Zr-Fe-Cd compound Zr6FeCd5 (Immm), at 2 GPa by hybrid DFT (HSE06) -> density of states within about 0.4 eV of the Fermi level 0.401 states/eV per atom
C14 Laves phase Re2U, +3% uniaxial strain along [0001], other dimensions held by DFT (PBEsol) (remark: doubtful) -> energy relative to the unstrained cell 16.08 meV/atom
ruthenium tetraoxide (C2/c) by r²SCAN+D3(BJ) -> volume 14.6 Å³ per atom
P2S2Se (Immm) by DFT (r2SCAN) -> formation energy 0.18 eV per atom